R-Nb2O5 in C2/m, +1.5% uniaxial strain along [010] by GLLB-SC => theoretical minimum direct band gap 5.062 eV; vs lab value: unstrained Nb2O5 (orthorhombic, Pbam): band gap = 3.5 eV
Ag₅PS₄Cl₂ in Amm2 by HSE06@PBE => theoretical minimum direct band gap 2.907 eV
CsCl-type CsBr in Pm-3m by PBE+D4+SOC => theoretical minimum direct band gap 4.434 eV; vs lab value: band gap = 7.3 eV (CsCl type, mostly low-temperature values)
Sc₂Ge₂Se₅, ultrathin sheet, +1% biaxial strain in its plane by HSE06 => theoretical minimum direct band gap 1.206 eV